Computed values

Crystal, System, Method, Remark, Transition level above valence band of amorphous Hf0.5Zr0.5O2 (+4/+3) [eV]
O vacancy with added N near the amorphous Hf0.5Zr0.5O2/amorphous SiO2 interface, "in the amorphous Hf0.5Zr0.5O2, 1.2 Å away from interface 1", DFT (r2SCAN), one site in one model; a metastable level in HSE06; the defect moves or rebonds away from this site; includes a wider rearrangement of the stack; an unsure charge correction; the same calculation in HSE06 missed its lab check, 1.66